an extra Cl atom in amorphous Ta36Si14N50 (in one cell, at the highest saddle of the easiest endless path, with nearby atoms Ta 2.25, N 2.30, Ta 2.31, Ta 2.45, N 2.53, Ta 2.79 Å away) was studied in r2SCAN meta-GGA (remark: a learned potential made the glass; no mode is imaginary here, as the unstable one also moves the host), where its lowest of the three Cl vibrational frequencies with host atoms fixed equals 115 cm^-1, its middle of the three Cl normal-mode frequencies in a rigid host equals 406 cm^-1 and its Cl vibrational frequency (frozen host, highest of three modes) equals 482 cm^-1.
The reaction O-H* + Ru(cymene)(chd) → O-Ru(chd)(cymene·H)* (Ru(cymene)(chd) = (1,3-cyclohexadiene)(p-cymene)ruthenium) on amorphous HfO2 with 6.7 OH per nm² (1.19 nm² cell, gas at 10 Pa) was studied in transition-state theory on rev-vdW-DF2//r2SCAN+rVV10 (remark: this method missed its lab check on sticking probabilities; a lower path may exist; one patch of a glass that a learned potential made; the product can fall back, so it assumes a further step that takes 1 s; with estimated vibrations), where its common logarithm of the net per-site reaction rate in s⁻¹ at 150 °C, competition from other reactions ignored equals -16.8, its common logarithm of the net per-site reaction rate in s⁻¹ at 250 °C, competition from other reactions ignored equals -16.7, its common logarithm of the net per-site reaction rate in s⁻¹ at 350 °C, competition from other reactions ignored equals -16.6 and its common logarithm of the net per-site reaction rate in s⁻¹ at 450 °C, competition from other reactions ignored equals -16.5.
an isolated Ag⁰–Ta⁰ atom pair (head-on impact, CM-frame energies, lowest electronic state obtained) was studied in scalar-relativistic LDA (remark: not checked against measurements), where its minimum approach distance at an energy of 300 eV equals 0.954 angstrom, its minimum approach distance at an energy of 1000 eV equals 0.725 angstrom and its minimum approach distance at an energy of 3000 eV equals 0.534 angstrom.
Within optB88-vdW//r2SCAN+rVV10, the reaction Hf(OiPr)4 → Hf(OiPr)3* + OiPr* (Hf(OiPr)4 = tetraisopropoxohafnium) on amorphous Ta2O5 with 4.7 OH per nm² (1.27 nm² cell) (remark: r2SCAN+rVV10 missed its lab check on barriers; crowded by its periodic images; one patch of a glass that a learned potential made; the saddle may be that of another motion; the slab has a lower form) is found to have an apparent activation energy relative to the separated reactants of -2.13 eV.
HfCl4 adsorbed on a full inhibitor layer of p-toluidine (bound by toluidine → C7H8N* + ½ H2; 2.0 per nm²) on W(110) (clean surface) (cell footprint 1.48 nm²) was studied in optB88-vdW//r2SCAN+rVV10 (remark: not checked against measurements), where its adsorption energy for molecular (undissociated) adsorption, negative if favorable equals -1.32 eV.
A Hf atom (in Cl3Hf; bonded to 3 Cl, and to 2 N of the surface) of the adsorbed product of the step N-H* + HfCl4 → N-HfCl3* + HCl on β-Si₃N₄ (101̄0) with surface densities of 4.5 nm⁻² for NH₂ and 4.5 nm⁻² for NH (0.76 nm⁻² coverage) was studied in r2SCAN ΔSCF on r2SCAN+rVV10 geometries (remark: its lab check passed, but had no case like this; its calibration, in a metal, may not carry over; the product may have lower forms; less sure, as electrons probably drifted into a level that the hole pulls down; less sure for a transition metal in a compound), where its Hf 4f7/2 core ionization energy (relative to the vacuum level of the surface with no adsorbate, calibrated using one experimental peak) equals 21.16 eV.
Within r2SCAN+rVV10, the removal of one surface atom as AsF3(g) on initially bare GaAs(110), after adsorbing 2.2 HF per nm² (1.35 nm² cell) (remark: not checked against measurements; an upper bound) is found to have a lowest removal energy found among the sites, with any ligands supplied by the surface of 5.04 eV.
Within RPBE//rev-vdW-DF2, the reaction Rh(cod)(Cp)* → Rh(cyclo[CH2CH2CHCHCH2CHCHCH])(Cp)* + H* on Rh(111) precovered with 5.7 NH per nm² (1.57 nm² cell, cod: 1,5-cyclooctadiene) (remark: the reactant is unbound in this method, so this means little) is found to have a transition-state energy relative to the adsorbed reactant of 1.91 eV.